| Crystal | System | Method | Shortest bond length Mo-Mo [Å] | Longest bond length Mo-Mo [Å] | Bond length Mo-N (to the adsorbate) [Å] | Bond length Mo-C (to the adsorbate) [Å] |
|---|---|---|---|---|---|---|
| clean Mo(110) | surface Mo atom (bonded to 10 Mo, and to N and C of the adsorbate; level with the adsorbate-free surface's top heavy atom; one of 2 alike) beside intact adsorbed 1,3-dimethylimidazol-2-ylidene, areal coverage of 0.89 per square nanometer | r²SCAN+rVV10 | 2.70 | 3.16 | 2.11 | 2.43 |